Calculated properties

[hybrid DFT (HSE06)] Ba2CaFeO6 (space group Fm-3m, no. 225): N(E) within ~0.2 eV of EF = 0.313 states/eV per atom, spin polarisation in the vicinity of the Fermi level = -100 %, highest spin magnetic moment among all atomic sites = 2.618 μB
[hybrid DFT (HSE06)] BaIr2BAs(100) (space group I4mm, no. 107), t_film = 11.9 Å: N(E) within ~0.2 eV of EF = 0.221 states/eV per atom
[DFT (r2SCAN)] ScZrP2(110) (space group P4/mmm, no. 123), t_film = 7.9 Å: N(E) within ~0.2 eV of EF = 0.258 states/eV per atom
[DFT (r2SCAN)] TiPdCuIn(110) (space group F-43m, no. 216), t_film = 8.9 Å: N(E) within ~0.2 eV of EF = 0.733 states/eV per atom
[HISS] Hf3ZrIn3 (space group P63/m), (0001) surface, 5.0 Å film: N(E) within ~0.2 eV of EF = 0.816 states/eV per atom
[HSE12s] Mg3Rh2Zn4(100) (space group C2/m, no. 12), t_film = 4.2 Å: N(E) within ~0.2 eV of EF = 0.454 states/eV per atom
[HISS] CoNiSi(001) (space group Pnma, no. 62), t_film = 10.5 Å: N(E) within ~0.2 eV of EF = 0.328 states/eV per atom
[hybrid DFT (HSE06)] Co2Al3(10-11) (space group R-3m, no. 166), t_film = 9.4 Å: N(E) within ~0.2 eV of EF = 0.227 states/eV per atom, spin polarisation in the vicinity of the Fermi level = 4.61 %, highest spin magnetic moment among all atomic sites = 1.887 μB
[DFT (r2SCAN)] LiZrSe2 (space group P-3m1, no. 164): N(E) within ~0.2 eV of EF = 0.406 states/eV per atom, avg. Fermi velocity vF = 5.165 10⁵ m/s
[MGGAC] Ba2MgAu, (110) film, about 8 Å thick (on the ordered crystal's own axes): N(E) within ~0.2 eV of EF = 1.040 states/eV per atom
[BEEF-vdW] Fe3As(0001) (space group P6_3/mmc, no. 194), t_film = 4.2 Å: N(E) within ~0.2 eV of EF = 1.229 states/eV per atom, spin polarisation in the vicinity of the Fermi level = -35.78 %, highest spin magnetic moment among all atomic sites = 2.535 μB
[DFT (PBEsol)] CoPt3Cu2(110) (space group Pmm2, no. 25), t_film = 8.7 Å: N(E) within ~0.2 eV of EF = 1.075 states/eV per atom, spin polarisation in the vicinity of the Fermi level = -36.46 %, highest spin magnetic moment among all atomic sites = 1.966 μB
[hybrid DFT (HSE06)] V2Mo (space group I4/mmm, no. 139): N(E) within ~0.2 eV of EF = 1.004 states/eV per atom, avg. Fermi velocity vF = 4.753 10⁵ m/s
[r2SCAN+SOC] WIr2In (space group P4/mmm), (110) surface, 8.1 Å film (remark: doubtful): N(E) within ~0.2 eV of EF = 0.688 states/eV per atom
[DFT (r2SCAN)] Ba2Cu4Zn5(001) (space group C2/m, no. 12), t_film = 12.4 Å: N(E) within ~0.2 eV of EF = 0.474 states/eV per atom
[DFT (PBEsol)] Hf2Ni4ZnIn (space group P-3m1), (10-10) surface, 3.6 Å film: N(E) within ~0.2 eV of EF = 0.896 states/eV per atom